CoGe2O6 (P42/mnm) was studied in HSE, where its computed minimum direct energy gap equals 1.93 eV.

Within HSE, Cs3K(TeO3)2 (P-1) is found to have a computed minimum direct energy gap of 4.66 eV.